{"compound": "CN–Si₄–Br sheet stretched by 2% and charged with 2×10¹³ electrons/cm²", "method": "VASP (PBE, rigid bands)", "gate voltage [V]": -1.76, "capacitance-equivalent thickness [nm]": 1.80}
{"compound": "Cl|Si2Ge4|H with 3×10¹² electrons per cm²", "method": "VASP (PBE, rigid bands)", "gate voltage [V]": -0.0358, "capacitance-equivalent thickness [nm]": 1.90}